Within PET-OMAD-S (machine-learned potential), InAl2AsBi2 (space group Cm, monoclinic) is found to have a bulk modulus of 45 GPa.

ThRh2 (space group Fd-3m) was studied in PBEsol, where its bulk modulus equals 184 GPa.

ScInN2 (space group P4/mmm, tetragonal) was studied in PBEsol, where its bulk modulus equals 194 GPa.

CdHgSSe (space group P3m1) was studied in MACE-MPA-0 (machine-learned potential), where its bulk modulus equals 43 GPa.

HfW2Si6 (space group C2/m, monoclinic) was studied in PET-OMat-S (machine-learned potential), where its bulk modulus equals 173 GPa.

Within PBEsol, PdPtI4 (space group Pc) is found to have a bulk modulus of 13 GPa.

Within PBEsol, Ni2Sn (space group P63/mmc, hexagonal) is found to have a bulk modulus of 169 GPa.

InB3N4 (space group P-43m, cubic) was studied in PBEsol, where its bulk modulus equals 278 GPa.